DFT results

Crystal & Space group & Functional & Polycrystalline transverse sound velocity [km/s] & Debye temperature (elastic) [K] \\
\hline
ordered Al$_{0.25}$In$_{0.75}$O & Amm2 & PBEsol & 2.171 & 285.2 \\
Cs$_5$AuAsP & R3m & PET-OMAD-S (machine-learned potential) & 1.114 & 111.8 \\
NaSr$_3$PbB$_3$N$_6$ & R$\bar{3}$m & HSE06 & 3.005 & 400.6 \\
TaMo$_7$W & Imm2 & EAM (force field) & 3.143 & 416.1 \\
LaCo2SiP & I4mm & r2SCAN & 3.428 & 449.9 \\
Pd4Bi4Te3Se & R3 & PET-MAD-S 1.6 (machine-learned potential) & 1.703 & 194.9 \\
Ga$_4$PBi$_2$Sb & P$\bar{4}$2m & r2SCAN & 2.254 & 245.6 \\
W$_2$PdPt$_5$ & C222 & MACE-MPA-0 (machine-learned potential) & 2.393 & 320.8 \\